HSE06 on r2SCAN geometries run on amorphous In-Ga oxide (In:Ga = 2:1), O atom (bonded to 1 In and 2 Ga; 3.56 Å from the defect) at interstitial H (charge +1; as a hydroxyl; nearest metals In at 2.5 Å, In at 2.6 Å, In at 2.7 Å, In at 2.7 Å and Ga at 3.2 Å) (remark: such values missed their lab check; a learned potential made the glass) finished: ¹⁷O quadrupolar coupling constant C_Q = 5.41 MHz
r2SCAN+rVV10 run on short-circuited Ru/wz-Al0.67Sc0.33N/Ru heterostructure with all layers (0001)-oriented, 8 cation planes thick, ordered alloy with zigzag chains of the rarer cation, hcp Ru strained to fit the film, abrupt single-domain model, with 1/3 N removed for each outermost cation at its top interface, polarized toward the top interface (remark: not checked against measurements) finished: n-type Schottky barrier shift at the top interface with respect to the stoichiometric case = -0.90 eV
DFT-r2SCAN run on glassy InGaZnO4, O atom (bonded to 1 In, 1 Ga and 1 Zn; 2.72 Å from the defect) at an O vacancy holding one H (charge -1; as H on metal; the missing O was bonded to 2 In and 1 Zn; nearest metals In at 1.8 Å, In at 1.9 Å, Zn at 2.2 Å, Ga at 2.8 Å and Ga at 3.0 Å) (remark: such values missed their lab check; a learned potential made the glass; the structure isn't a minimum in HSE06; it may ionize in a larger cell; metals trap two of the electrons, and in HSE06 such forms are almost never as stable as charge +1) finished: ¹⁷O quadrupolar coupling constant C_Q = 4.27 MHz, quadrupole asymmetry parameter η = 0.36
r2SCAN ΔSCF on r2SCAN+rVV10 geometries run on bare GaN(10-10) surface, O atom (in C6O5W; bonded to C; 5.2 Å above the adsorbate-free surface's top heavy atom) of reacted W(CO)6 (split into C6O5W (on Ga and N) and O (on Ga)), 1.01 nm⁻² coverage (remark: its lab check passed, but had no case like this; other products may be lower; less sure, as electrons probably drifted into a level that the hole pulls down) finished: O 1s core ionization energy (relative to the vacuum level of the surface with no adsorbate, calibrated using one experimental peak) = 538.74 eV
PBEsol on HSE06 geometries run on diamond-cubic Ge (Fd-3m), Cr on Ge's site, at the measured lattice, charge 0, spin 1, about Td symmetry, nucleus: Cr with 4 Ge at 2.47 to 2.48 Å, part of the defect and with the most spin (remark: not checked against measurements; may be spin-contaminated) finished: eQV_zz/h at the ⁵³Cr nucleus = 0.00 MHz
DFT-r2SCAN run on RuTi (Pm-3m), interstitial C (C_i) diffusion, highest-energy TS for 3D migration, C coordination: 2 Ti + 2 Ru finished: q_Bader(C) = -1.22 e, V_Bader(C) = 9.2 Å3
B2GP-PLYP-D3(BJ)//ωB97X-D3(BJ) run on dissociative ionization of isolated SiF3(hexamethyldisilazide) by electron impact, forming SiF3 plus a rearranged hexamethyldisilazide cation and 2 electrons, hmds: bis(trimethylsilyl)amido (remark: not checked against measurements) finished: 0 K thermochemical limit for the reaction = 10.94 eV
optB88-vdW//rev-vdW-DF2 run on dissociation of adsorbed HCOOH into adsorbed COOH and H on Ru(0001) with 1.3 preadsorbed Cp ligands per nm², simulation cell of 1.59 nm² in the surface plane (remark: the same calculation in rev-vdW-DF2 missed its lab check on clean surfaces' barriers; the clean surface's cell may differ in width) finished: TS energy shift, covered minus clean surface, gas-referenced = 0.02 eV
rev-vdW-DF2//r2SCAN+rVV10 run on CuCl (110), reaction Cu(PMe3)2* + Cl* → Cu vacancy + CuCl(PMe3)2(g) at a top Cu atom (originally bonded to 3 Cl), lateral cell area of 1.60 nm² (remark: not checked against measurements; a state may be metastable; the whole slab distorted, so it may not be the real surface) finished: E_des of the etch product = 1.86 eV
DFT-HSE06 run on cubic GaP, Rh-for-Ga substitution finished: zero-phonon energy for hole capture at a centre of charge -1 = 1.23 eV, Franck–Condon shift for hole capture at charge -1 = 0.23 eV, average phonon energy for hole capture in charge state -1 = 30 meV, lower bound on the Huang–Rhys factor S for hole capture in charge state -1 = 7.6, classical barrier for nonradiative hole capture in charge state -1 = 1.11 eV, free-to-bound emission peak (radiative hole capture, initial q = -1) = 1.00 eV
rev-vdW-DF2 run on surface reaction SiH2OH_ads → SiHOH_ads + H_ads on tetragonal MoSi2(110) terminated by both Mo and Si atoms (remark: not checked against measurements) finished: reaction energy with each species adsorbed separately = -0.15 eV
DFT-r2SCAN run on an O vacancy with added H near the interface of HfO2/SiO2 on Si(001), 0.1 Å into the amorphous SiO2 from interface 1, the upper (001) face of Si against SiO2 (remark: one site in one model; shallow levels aren't counted) finished: ground-state charge state in the p-type limit (E_F at the Si VBM) = 1 e, stable defect charge at the n-type limit of the Si gap (E_F = E_CBM) = -1 e
r2SCAN+rVV10 run on β-Si3N4(0001) with 6.0 NH2 and 6.0 NH per nm², reaction Si-N-H* + TaCl5 → Si-N-TaCl4* + HCl (next cycle's ligand exchange; following N-H* + SiCl4 → N-SiCl3* + HCl and then N-SiCl3* + NH3 → N-SiCl2(NH2)* + HCl and then N-SiCl2(NH2)* + NH3 → N-SiCl(NH2)2* + HCl and then N-SiCl(NH2)2* + NH3 → N-Si(NH2)3* + HCl; the grafted Si is bonded to one NH of the surface), 1.50 nm² cell finished: ε_HOMO of the starting slab relative to the vacuum level = -4.33 eV, slab ε_LUMO referenced to the vacuum level (before reaction) = -0.68 eV, post-reaction HOMO level of the slab relative to E_vac (any gaseous by-product removed) = -5.64 eV, vacuum-aligned lowest empty level of the slab after reaction and purge of any gaseous product = -4.04 eV
DFT-HSE06 run on InAl3P4 (P-43m), Sb-for-In substitution, chemically ordered alloy finished: d_NN(Sb–P) at q = +2 = 2.50 angstrom, Sb displacement from the ideal lattice site, charge state +2 = 0.01 angstrom, d_NN(Sb–P) at q = +1 = 2.57 angstrom, Sb displacement from the ideal lattice site, charge state +1 = 0.01 angstrom, d_NN(Sb–P) at q = 0 = 2.64 angstrom, Sb displacement from the ideal lattice site, charge state 0 = 0.01 angstrom
ωB97X-D3(BJ) run on transition state of the gas-phase ligand exchange SiH(CH3)3 + SiH3N(CH3)2 → SiH(CH3)2(N(CH3)2) + SiH3CH3, along the singlet reaction coordinate finished: bond-forming Si···C distance = 2.32 angstrom, BO_Mayer(Si–C) of the forming bond = 0.48
PBE0-D3(BJ)//ωB97X-D3(BJ) run on gas-phase oxidative addition Ir(EtCp) + GeH4 → IrH(EtCp)(GeH3) (remark: the same calculation in ωB97M-V missed its lab check on transition metals' reaction enthalpies; strong spin-orbit coupling is left out) finished: enthalpy change from reactants to products at 298 K = -309.6 kJ mol⁻¹
harmonic transition-state theory on rev-vdW-DF2 run on elementary step *RhCl(CO)2 + *BH2 → *Rh(CO)2 + *BH2Cl on the Rh(100) surface (remark: this method missed its lab check on barriers; only an estimate, as no saddle converged; further bonds break past the saddle) finished: log10 of the forward rate coefficient in s⁻¹ per surface site at 200 °C, for unit coverages of the reactants = 0.4, log10 of the forward rate coefficient in s⁻¹ per surface site at 300 °C, for unit coverages of the reactants = 2.6, log10 of the forward rate coefficient in s⁻¹ per surface site at 400 °C, for unit coverages of the reactants = 4.1, log10 of the reverse rate coefficient in s⁻¹ per surface site at 300 °C, for unit coverages of the reacting species = 10.1
CCSD(T)//ωB97X-D3(BJ) run on the gas-phase protolysis WH2Br3 + H2 → WH3Br2 + HBr (remark: the same calculation in ωB97M-V missed its lab check on activation energies; the saddle lies below the separated products; strong spin-orbit coupling is left out; its basis overbinds saddles with such heavy atoms, so the barrier is probably too low) finished: activation enthalpy at 298 K relative to the separated reactants on the doublet surface = 99.8 kJ mol⁻¹
r2SCAN+rVV10 run on Pca2_1 Hf0.5Zr0.5O2:Sr with 3.12% Sr on the cation sublattice and 1.56% compensating plus 1.56% uncompensated V_O on the O sublattice, zero external stress, random alloy modelled by one Zr16Hf15SrO62 SQS finished: effective coordination number of oxygen = 3.4, average bond length l_av of O = 2.137 angstrom
ωB97M-V/SMD//B3LYP-D4 run on second activated complex formed as water breaks the Ge–Si bond of GeH(OH)2-SiH3 (a cluster mimicking SiGe) with the help of NH3 in an aqueous medium, 3 further explicit waters, etchant at 1 mol/L, associative path; at this point: Ge-Si breaks finished: bond order (Wiberg) of the Ge–Si linkage to the departing fragment = 0.17, intrinsic atomic orbital partial charge on the central germanium atom = 1.44 e, q_IAO(leaving Si) = -0.28 e
PBEsol on HSE06 geometries run on β-Ga2O3, Fe-for-Ga substitution complexed with a Li-for-Ga substitution, charge -1, spin 2, on the Ga site with 4 O at a mean 1.84 Å and the Ga site with 6 O at a mean 2.00 Å, about C1 symmetry, nucleus: Li with 4 O at 1.83 to 2.09 Å, part of the defect, 3.4 Å from the atom with the most spin finished: isotropic hyperfine constant a(⁷Li) = 0.39 MHz, lithium-7 axial hyperfine parameter (A∥ − a_iso)/2 = 0.90 MHz, C_Q(⁷Li) = -0.14 MHz, Voronoi spin population of the atom = 0.006 electrons
r2SCAN on HSE06 geometries run on diamond cubic Si, substitutional Au impurity complexed with an interstitial Li atom, charge +1, spin 3/2, about C3v symmetry, nucleus: Si with 4 Si at 2.36 Å, 5.96 Å from the atom with the most spin, mean of 6 alike (remark: the ground state is unsure) finished: Voronoi spin population of the atom = 0.034 electrons
r2SCAN molecular dynamics run on hydroxylated monoclinic HfO2(-111) surface (terminal OH 2.3 nm⁻², bridging OH 2.3 nm⁻²) after OH-to-F substitution of 4.6 nm⁻², recoil ejection of HfF from the surface, 19.54 eV recoil along the outward surface normal applied to HfF as a unit, bridging ligands included, 5 Hf-O, 1 Hf-F and 1 F-Hf surface bonds, Hf 1.19 Å beneath the topmost atom, 1.31 nm² supercell, T = 0 K, single MD trajectory, fragment taken as the kicked atoms with any ligands carried along, less any that detached (remark: may be off, as the trajectory didn't conserve energy well) finished: backward pull on the departing fragment at 13.5 fs = 6.64 eV/Å, backward pull on the departing fragment at 24.76 fs = 7.34 eV/Å, backward pull on the departing fragment at 39.91 fs = 6.80 eV/Å, backward pull on the departing fragment at 57.35 fs = 6.67 eV/Å, backward pull on the departing fragment at 78.63 fs = 6.74 eV/Å, backward pull on the departing fragment at 112.2 fs = -4.07 eV/Å
rev-vdW-DF2 run on Ti(N(CH3)2)2Cl2 adsorbed on Si-terminated C54-TiSi2(111) precovered with 3.7 N(CH3)2 per nm², simulation cell of 1.36 nm² in the surface plane finished: net Bader charge of the adsorbate = -0.10 e, ΔΦ_ads = -0.25 eV, top harmonic vibrational frequency of the adsorbed species = 3035 1/cm